HSE06 gives an O vacancy with added H near the interface of La-doped HfO2/SiO2 on Si(001) (0.2 Å into the amorphous HfO2 from interface 2, the first interface of SiO2 with HfO2) (remark: one site in one model; includes a wider rearrangement of the stack; a lower structure may be missing; the passivant doesn't stay bonded at the defect; its depth differs with its charge; not checked against measurements) a binding energy (positive if bound) relative to interstitial H 4.2 Å into the amorphous HfO2 (Fermi level at the VBM of Si) of -0.18 eV and a binding energy (positive if bound) relative to interstitial H 4.2 Å into the amorphous HfO2 (Fermi level at mid-gap of Si) of -0.39 eV.
r2SCAN+rVV10 predicts that La-doped ferroelectric ZrO2 (Pca21, 6.25% cation substitution, 1.56% of O sites vacant for charge compensation) with dopants filling adjacent (001) cation planes one after another (zero stress, Zr30La2O63 supercell, homogeneous polarization switching via the tetragonal phase) (remark: not checked against measurements) has a switching barrier of 45.0 meV per formula unit, an energy of the reversed state relative to the start, with the dopants left in place of 38.3 meV per formula unit and a spontaneous polarization (half the charge switched along c) of 50.9 μC/cm².
optB88-vdW//rev-vdW-DF2 predicts that Ir(CH2CHCH2)(CO)3* → Ir(CH2CHCH2)(CO)2* + CO* on Ir(111) (remark: the same calculation in rev-vdW-DF2 missed its lab check; a bond is so stretched that an adsorbate may be little more than its pieces; a ligand is bound by another atom than usual; it probably has a faster way to split) has an activation barrier from the adsorbed reactant of 0.05 eV.
PBE0-D3(BJ)/SMD//B3LYP-D4 gives the aqueous reaction H3PO4 + Al(OH)2(OAl(OH)2(H2O))(H2O) → P(O)(OH)2(OAl(OH)2(H2O)) + Al(OH)3(H2O) (1 mol dm⁻³ in pure water, undissociated forms, no explicit solvent) (remark: checked against only a few measurements) a Gibbs energy of reaction at 25 °C of 2.3 kJ/mol.
HSE06 on r2SCAN geometries gives an interstitial Zn atom in amorphous hydrogenated silicon nitride, a-SiN:H, containing 20 at.% H (total charge +1, E_F halfway between the band edges, sample mean over cells with the metal at each cell's lowest-energy site) (remark: not checked against measurements; the glass is a bond-switching model; the guest binds to a flaw of the glass in some cells) a solution energy (against a free Zn atom) of 0.78 eV.
ωB97X-D3(BJ) gives an intermediate in the gas-phase formation of Al(C2H5)(CH3)2 and AlH(C2H5)2 from AlH(CH3)2 and Al(C2H5)3 via ligand exchange (singlet, with both the reactant and the product bonds) a Al-H distance (bond that the reaction forms) of 1.73 Å and a Al-H Mayer bond order (bond that the reaction forms) of 0.46.
PBEsol + dilute-defect thermodynamics predicts that Si on W's site in W5Si3 (I4/mcm) (site of multiplicity 16 and symmetry m..) (remark: not checked against measurements) has an effective (Arrhenius) formation energy at 300 °C (stoichiometric crystal) of 2.11 eV, an effective (Arrhenius) formation energy at 300 °C (0.2 at.% excess Si) of 0.60 eV and an effective (Arrhenius) formation energy at 300 °C (0.2 at.% excess W) of 2.69 eV.
r²SCAN predicts that vacancy-assisted Ru migration in cobalt disilicide (No. 225) (occupying the Co lattice site, associated with a missing Co atom) (remark: not checked against measurements; an upper bound; activation energies built on it missed their lab check) has a migration barrier (in all three dimensions) of 2.32 eV and a top of the highest hop in which the guest moves (above the lowest guest-vacancy pair) of 2.29 eV.
HSE06 predicts that a near-interfacial (V_O + S) defect in the a-Al2O3/bixbyite In2O3(001) heterostructure (a-Al2O3 side of interface 1, d = 0.1 Å) (remark: one site in one model; a nearby site is lower; a lower state of another sort isn't counted; a lower structure may be missing; not checked against measurements) has a passivation reaction energy (negative if exothermic) exchanging atoms with orthorhombic S8 (Fermi level at mid-gap of bixbyite In2O3) of 1.72 eV and a passivation reaction energy (negative if exothermic) from H2S, releasing H2 (Fermi level at mid-gap of bixbyite In2O3) of 2.14 eV.
r²SCAN gives a freestanding (110) thin film (t = 0.63 nm) of ruthenium aluminide (No. 221) (3 atomic layers thick, top surface covered by an ordered chlorine overlayer at 7.9 atoms nm⁻²) (remark: magnetic here, unlike the bulk, perhaps spuriously) a height of Cl above the film's highest atom of 1.74 Å, a shortest distance from adsorbed Cl to Al of 2.40 Å, a shortest distance from adsorbed Cl to Ru of 2.73 Å and a shortest distance from adsorbed Cl to Cl of 2.98 Å.
HSE06 on r2SCAN geometries predicts that a Ga atom (bonded to 5 O at 1.91 to 1.99 Å) in amorphous GaZnO_x (Ga/Zn = 2/1) (quenched, defect-free, sample ID 2) (remark: such values missed their lab check; a learned potential made the glass; the sign means little, as η is near 1) has a quadrupole coupling C_Q of ⁷¹Ga of -10.3 MHz.
scalar-relativistic LDA gives a neutral Mg atom interacting with a neutral Nb atom in vacuum (lowest state found, classical two-body scattering using the repulsive portion of V(R), COM collision energy) (remark: not checked against measurements) a momentum-transfer cross section (at 100 eV) of 3.65 Å², a momentum-transfer cross section (at 300 eV) of 2.04 Å², a momentum-transfer cross section (at 1000 eV) of 0.993 Å² and a momentum-transfer cross section (at 3000 eV) of 0.466 Å².
r2SCAN ΔSCF predicts that an oxygen divacancy (V_O–V_O) in alpha-tin monoxide (No. 129) (charge +2, atom: Sn with 2 O at 2.18 to 2.20 Å, 2.1 Å from the defect) (remark: such values missed their lab check, which had only other elements; less sure, as charge may have moved towards the hole) has a core-level Sn 3d binding-energy shift (relative to the perfect crystal) of -0.29 eV and a final-state (screening) part of the Sn 3d shift (relative to the perfect crystal) of -0.53 eV.
optB88-vdW//r2SCAN+rVV10 predicts that a full inhibitor layer of aniline (bound by aniline → C6H6N* + ½ H2) on bare copper(100) (A = 1.01 nm², θ = 3.9 molecules nm⁻²) (remark: r2SCAN+rVV10 missed its lab check on layers' densities and losses) has a mean reaction energy per molecule of -0.66 eV and a reaction energy of putting back the most weakly held molecule of -0.87 eV.
r²SCAN predicts that an O atom (bonded to 2 In and 2 Zn; 2.59 Å from the defect) at interstitial H (charge -1; as H on metal; nearest metals Zn at 1.7 Å, Zn at 1.7 Å, Zn at 2.5 Å, Zn at 2.7 Å and Zn at 2.8 Å) in amorphous InZnO_x (In/Zn = 1/3) (remark: such values missed their lab check; a learned potential made the glass; usually not the lowest form at this charge) has a quadrupole coupling C_Q of ¹⁷O of -2.86 MHz and a field-gradient asymmetry η of 0.15.
transition-state theory on HSE06-D3(BJ)//r2SCAN+rVV10 predicts that methoxo(methyl)bis(methylcyclopentadienyl)hafnium adsorbed on a full inhibitor layer of aniline (bound by aniline + OH* → C6H6N* + H2O; 4.2 per nm²) on OH-terminated amorphous HfO2 (6.7 OH nm⁻²) (1.19 nm² of surface per supercell) (remark: not checked against measurements; one patch of a glass that a learned potential made; with estimated vibrations) has a Arrhenius activation energy of molecular desorption (250 °C) of 0.74 eV, a log10 of the rate constant of molecular desorption in s⁻¹ (150 °C) of 9.9, a log10 of the rate constant of molecular desorption in s⁻¹ (250 °C) of 11.6 and a log10 of the rate constant of molecular desorption in s⁻¹ (350 °C) of 12.7.